Calculated properties

- AlCuSe₃Zn [Cm, no. 8]: HSE06 hybrid DFT calculated Eg (direct) 1.127 eV